Simulation summary

Calculations on a Ga atom (bonded to 4 O; 3.37 Å from the defect) at interstitial H (charge +1; as a hydroxyl; nearest metals Ga at 2.4 Å, Ga at 2.5 Å, Ga at 2.6 Å, Ga at 3.0 Å and Ga at 3.4 Å) in amorphous indium gallium oxide with an atomic In:Ga ratio of 1:5 with r²SCAN (remark: not checked against measurements; a learned potential made the glass; without the cell's charged background, about 0.2 eV higher per unit of positive charge; with the core hole its sign may differ) yield an initial-state Ga 1s binding-energy shift (relative to its element's mean in the defect-free film) of -0.01 eV and an initial-state Ga 1s binding-energy shift (relative to the same atom without the defect) of -0.01 eV.
With r²SCAN, we obtain for a Ga atom (bonded to 4 O; 2.73 Å from the defect) at an O vacancy (charge +2; the missing O was bonded to 3 Ga; nearest metals Ga at 2.7 Å, Ga at 2.7 Å, Ga at 3.3 Å, Zn at 3.3 Å and Ga at 3.3 Å) in amorphous gallium zinc oxide with an atomic Ga:Zn ratio of 2:1 (remark: not checked against measurements; a learned potential made the glass; without the cell's charged background, about 0.2 eV higher per unit of positive charge; with the core hole its sign may differ) an initial-state Ga 1s binding-energy shift (relative to its element's mean in the defect-free film) of 0.25 eV and an initial-state Ga 1s binding-energy shift (relative to the same atom without the defect) of 0.12 eV.